Computed values

- Sr2Ni4SnSb3 (P-4m2), neutral Sn antisite on the Sr site, 30-atom supercell, elemental reference states: r²SCAN+rVV10 E_form 2.92 eV
- Mg2Zn4S5Te (P3), neutral Zn vacancy (next to 3 S and 1 Te), 36-atom cell, from the pure elements: N12 (remark: doubtful: it includes the strain energy of another functional's geometry) E_form 3.67 eV
- VMnIr2 (P4/mmm), neutral Mn vacancy, 32-atom supercell, elemental reference states: r²SCAN (remark: doubtful) E_form 2.94 eV
- lead zirconate (Imma), neutral Pb antisite on the Zr site, 30-atom supercell, elemental reference states: HSE E_form 8.57 eV